Calculated properties

r2SCAN gives Mg2ZrRh4Ge in P4/mmm a ⟨V_Bader⟩(Mg) of 5.0 Å^3, a ⟨V_Bader⟩(Zr) of 12.7 Å^3, a ⟨V_Bader⟩(Rh) of 20.7 Å^3 and a ⟨V_Bader⟩(Ge) of 14.3 Å^3.
r2SCAN predicts that VMoCo6 in #187 has a ⟨V_Bader⟩(V) of 9.1 Å^3, a ⟨V_Bader⟩(Mo) of 12.5 Å^3 and a ⟨V_Bader⟩(Co) of 11.1 Å^3.
r2SCAN gives SrRhCuSi2 in #119 a ⟨V_Bader⟩(Sr) of 17.0 Å^3, a ⟨V_Bader⟩(Rh) of 20.9 Å^3, a ⟨V_Bader⟩(Cu) of 14.6 Å^3 and a ⟨V_Bader⟩(Si) of 17.8 Å^3.
r2SCAN predicts that SrCo6S8 in #148 has a ⟨V_Bader⟩(Sr) of 18.1 Å^3, a ⟨V_Bader⟩(Co) of 10.1 Å^3 and a ⟨V_Bader⟩(S) of 20.6 Å^3.